Computed values

formula & symmetry & system & functional & result \\
\hline
WSSe & - & 2D sheet, -2% biaxial strain in its plane & Stillinger-Weber (force field) & lowest optical-branch frequency at the BZ center (negative for an imaginary mode) 202.1 cm-1 \\
lithium zinc phosphide (LiZnP) & No. 216 & -2% biaxial strain in the (001) plane & GGA-PBEsol & lowest optical-branch frequency at the BZ center (negative for an imaginary mode) 239.1 cm-1; average high-frequency dielectric constant 9.889; directionally averaged long-wavelength refractive index 3.145 \\
iridium(IV) selenide (IrSe$_2$) & No. 164 & +1.2% biaxial strain in the (0001) plane & PBE+D3(BJ) & lowest optical-branch frequency at the BZ center (negative for an imaginary mode) 150.3 cm-1 \\
tetragonal lanthanum oxide fluoride & - & - & GGA-PBEsol & lowest optical-branch frequency at the BZ center (negative for an imaginary mode) -47.44 cm-1; average high-frequency dielectric constant 3.733; directionally averaged long-wavelength refractive index 1.932; signed birefringence (n$_ε$ − n$_ω$) -0.097 \\